## interstitial hydrogen in amorphous InGaZnO$_4$ quenched at 270 K/ps, 168-atom supercell, sample 5, E$_F$ at the CBM, referenced to ½H$_2$
HISS results
remark: a learned potential made the glass; not checked against measurements
ΔE$_f$ of the most stable configuration among the sites, q = +1: -0.67 eV
defect formation energy at the lowest-energy site (q = -1, only the hydride counted for q = -1): -0.28 eV

## H interstitial in amorphous In-Zn-O (In:Zn = 1:3), 153-atom supercell, sample 2, E$_F$ at the CBM, referenced to ½H$_2$
HSE06 (relaxed in HSE06) results
remark: a learned potential made the glass; not checked against measurements
ΔE$_f$ of the most stable configuration among the sites, q = +1: -1.41 eV
defect formation energy at the lowest-energy site (q = -1, only the hydride counted for q = -1): 1.01 eV

## hydrogen interstitial (H_i) in a-In-Ga-Zn-O with In:Ga:Zn = 3:1:1, 168-atom supercell, sample 4, E$_F$ at the CBM, referenced to ½H$_2$
DFT (r2SCAN) results
remark: a learned potential made the glass; not checked against measurements
ΔE$_f$ of the most stable configuration among the sites, q = +1: -1.41 eV
defect formation energy at the lowest-energy site (q = -1, only the hydride counted for q = -1): 1.07 eV

## an O vacancy in amorphous In-Ga-Zn oxide (In:Ga:Zn = 1:3:6), 154-atom sample no. 1, Fermi level at the conduction band minimum, against ½O2
DD-PBE0 results
remark: a learned potential made the glass; not checked against measurements
ΔE$_f$ of the most stable configuration among the sites, q = +2: 3.71 eV
ΔE$_f$ of the most stable configuration among the sites, q = 0: 2.57 eV

## V_O in a-In-Ga-Zn-O (In:Ga:Zn = 2:1:3), averaged across samples, E$_F$ at the CBM, relative to half the O$_2$ energy
DFT (r2SCAN) results
remark: a learned potential made the glass; not checked against measurements
ΔE$_f$ of the most stable configuration among the sites, q = +2: 1.49 eV
ΔE$_f$ of the most stable configuration among the sites, q = 0: 2.72 eV

## oxygen vacancy in amorphous indium–gallium oxide (In:Ga atomic ratio 1:1), averaged across samples, E$_F$ at the CBM, relative to half the O$_2$ energy
hybrid DFT (HSE06) results
remark: a learned potential made the glass; not checked against measurements
ΔE$_f$ of the most stable configuration among the sites, q = +2: 1.92 eV
ΔE$_f$ of the most stable configuration among the sites, q = 0: 2.42 eV

## oxygen vacancy in amorphous indium–gallium oxide (In:Ga atomic ratio 2:1), 180-atom supercell, sample 4, E$_F$ at the CBM, referenced to ½O$_2$
HSE06 (relaxed in HSE06) results
remark: a learned potential made the glass; not checked against measurements
ΔE$_f$ of the most stable configuration among the sites, q = +2: 1.62 eV
ΔE$_f$ of the most stable configuration among the sites, q = 0: 2.77 eV

## V_O in a-In-Ga-Zn-O (In:Ga:Zn = 2:1:1), 171-atom supercell, sample 7, E$_F$ at the CBM, referenced to ½O$_2$
DFT (r2SCAN) results
remark: a learned potential made the glass; not checked against measurements
ΔE$_f$ of the most stable configuration among the sites, q = +2: 1.54 eV
ΔE$_f$ of the most stable configuration among the sites, q = 0: 2.39 eV

## amorphous In$_2$O$_3$ with an O vacancy, 180-atom supercell, sample 3, E$_F$ at the CBM, referenced to ½O$_2$
DD-PBE0 results
remark: a learned potential made the glass; not checked against measurements
ΔE$_f$ of the most stable configuration among the sites, q = +2: 1.90 eV
ΔE$_f$ of the most stable configuration among the sites, q = 0: 2.38 eV

## H interstitial in amorphous Ga-Zn-O (Ga:Zn = 1:1), 162-atom supercell, sample 8, E$_F$ at the CBM, referenced to ½H$_2$
HSE06 (relaxed in HSE06) results
remark: a learned potential made the glass; not checked against measurements
ΔE$_f$ of the most stable configuration among the sites, q = +1: -0.47 eV
defect formation energy at the lowest-energy site (q = -1, only the hydride counted for q = -1): 0.41 eV
E$_{form}$ at the most stable site (OH beside 2 trapped e⁻, q = -1): 0.58 eV

## V_O in a-In-Ga-Zn-O (In:Ga:Zn = 3:2:1), 174-atom supercell, sample 8, E$_F$ at the CBM, referenced to ½O$_2$
hybrid DFT (HSE06) results
remark: a learned potential made the glass; not checked against measurements
ΔE$_f$ of the most stable configuration among the sites, q = +2: 2.15 eV
ΔE$_f$ of the most stable configuration among the sites, q = 0: 2.08 eV

## oxygen vacancy in amorphous indium–zinc oxide (In:Zn atomic ratio 5:1), 174-atom supercell, sample 3, E$_F$ at the CBM, referenced to ½O$_2$
DD-PBE0 results
remark: a learned potential made the glass; not checked against measurements; corrected for the glass's own relaxation
ΔE$_f$ of the most stable configuration among the sites, q = +2: 1.45 eV
ΔE$_f$ of the most stable configuration among the sites, q = 0: 2.18 eV